Calculated properties

[LDA] CuYSi (#63): theoretical band-gap energy = 0.00 eV